Calculated properties

## triclinic GaSe2 (P-1, triclinic), two-dimensional crystal, 4 layers
LDA results
calculated minimum direct energy gap: 0.314 eV

## Mg2Rh (Cmcm), (110) surface, 12.4 Å film
LDA results
work function Φ: 3.8 eV

## Heusler InNi2Mg, point defect Sn_Mg, 1 in 8
MS1 results
electronic DOS in a window of about ±0.4 eV centered on the Fermi energy: 0.591 states/eV per atom

## orthorhombic Y4AsP2Sb (Cmmm, orthorhombic)
MS-B86bl results
remark: doubtful: it includes the strain energy of another functional's geometry
E_form: -1.5 eV/atom

## ZnCu2Au, (110) slab, about 9 Å thick ({101} on the underlying tetragonal axes), with Hg for the outermost Au
HSEsol results
remark: doubtful
electronic DOS in a window of about ±0.2 eV centered on the Fermi energy: 0.233 states/eV per atom

## tetragonal Al3Mo5 (I4/mcm, tetragonal), (001) slab, 11.1 Å film
GGA-PBEsol results
electronic DOS in a window of about ±0.2 eV centered on the Fermi energy: 0.706 states/eV per atom

## cubic Zn7Rh (Fm-3m, cubic), neutral point defect C_i, 32-atom cell, Zn-rich
HSE results
remark: doubtful: it includes the strain energy of another functional's geometry
defect formation enthalpy ΔHf: 3.3 eV

## tetragonal NiNb (P4/mmm, tetragonal)
LDA results
electronic DOS in a window of about ±0.2 eV centered on the Fermi energy: 0.906 states/eV per atom
⟨vF⟩: 4.502 10⁵ m/s

## monoclinic BiSBr (P21/m, monoclinic)
rVV10 results
electron effective mass m*: 0.29 m0

## trigonal CuCoHf2Ge2 (P3m1, trigonal), (11-20) slab, 8.1 Å film
r²SCAN results
calculated bandgap: 0.0 eV

## tetragonal Sn9La2Mg (P4/mmm, tetragonal)
PBEsol+D3(BJ) results
electronic DOS in a window of about ±0.4 eV centered on the Fermi energy: 0.517 states/eV per atom

## monoclinic Ga3Pt2Mg4 (C2/m, monoclinic)
r²SCAN results
volume: 18 Å^3/atom

## monoclinic VNbO5 (C2/m, monoclinic), point defect Mo_Nb, 1 in 6
r²SCAN results
total spin moment per cell: 1 μ_B
maximum site-projected spin moment: 0.432 μ_B

## orthorhombic AuPd5Fe2 (Pbam, orthorhombic), neutral point defect Pd_Au, 32-atom cell
r²SCAN+rVV10 results
electronic DOS in a window of about ±0.4 eV centered on the Fermi energy: 0.732 states/eV per atom
spin polarization near the Fermi level: -56.07 %
total spin moment per cell: 34.79 μ_B
maximum site-projected spin moment: 3.613 μ_B

## monoclinic Sn16Au2PdAg (P2, monoclinic)
LDA results
electronic DOS in a window of about ±0.4 eV centered on the Fermi energy: 0.419 states/eV per atom

## orthorhombic HgCd3SSe3 (Amm2, orthorhombic)
r²SCAN results
mean bond length at the Hg site for 4-fold coordination: 2.644 Å

## monoclinic Sn3TaS8 (C2/m, monoclinic), two-dimensional crystal, 1 layer
r²SCAN+D3(BJ) results
cleaving energy: 0.3 J/m2

## cubic InN, point defect Au_In, 1 in 27
HSE03 results
remark: doubtful: the moment doesn't fit the electron count, so bands are partly filled on this k-mesh
calculated largest energy gap near the Fermi level: 0.227 eV
calculated energy gap between occupied and unoccupied states: 0.000 eV
total spin moment per cell: 2.25 μ_B
maximum site-projected spin moment: 0.514 μ_B
lab value: undoped InN (zincblende, F-43m): band gap = 0.61 eV (direct)

## Zr5In2Sn (I4/mcm), Ge substituting for In, 1 in 8
GGA-PBEsol results
electronic DOS in a window of about ±0.4 eV centered on the Fermi energy: 1.079 states/eV per atom

## monoclinic InScS3 (P21/m, monoclinic), two-dimensional crystal, 2 layers
rVV10 results
mh* (harmonic average over directions): 1.579 m0

## hexagonal Pt2Ir3La (P6/mmm, hexagonal), point defect Co_Pt, 1 in 12
GGA-PBEsol results
substitution energy E_sub: 0.9 eV

## hexagonal GaNi2Y (P63/mmc, hexagonal), neutral point defect V_Ni, 32-atom cell, from the pure elements
GGA-PBEsol results
defect formation enthalpy ΔHf: 1.0 eV

## 24R-SiC (R3m, rhombohedral), point defect Se_C (site 7 of 8), 3.12% Se
HSE results
calculated largest energy gap near the Fermi level: 0.763 eV
calculated energy gap between occupied and unoccupied states: 0.763 eV
lab value: undoped SiC (24R, R3m): band gap = 2.73 eV (indirect, exciton energy gap (exciton binding energy not added), low temperature, optical absorption and luminescence)

## monoclinic Pb3SnPd8 (Pm, monoclinic)
PET-MAD-S 1.6 (machine-learned potential) results
volume: 18 Å^3/atom